DFT results

We ran r2SCAN+rVV10 on the reaction Sn-O + NH3 → Sn-NH2 + H-O of one molecule with one Sn-O bond in ZnSnO₃ with an amorphous structure (after reaction at a representative 2.03 Å Sn–O bond, attacked Sn with 6 O neighbours, leaving O with 1 Zn and 2 Sn at 106°, 128° to the bond) (remark: a learned potential made the glass; other bonds change too) and found that its d(Sn–O) between the attacked and leaving atoms is 2.56 Å, its Sn–N distance (attacked atom to the molecule's N) is 2.08 Å, its distance between the N of the molecule and the transferred H is 2.42 Å and its internuclear distance r from the migrating H to the leaving-group O is 1.01 Å.